{"formula": "dissociation step *CHOH → *CH + *OH on the (100) facet of CoSi terminated by both Co and Si", "xc": "rev-vdW-DF2", "length of the breaking C-O bond in the transition state [Å]": 1.89, "rigid-slab imaginary frequency at the first-order saddle point, given as a positive number [1/cm]": 427, "q_Bader(ads) at the TS [e]": -1.31, "ZPE correction to the forward barrier [eV]": -0.06}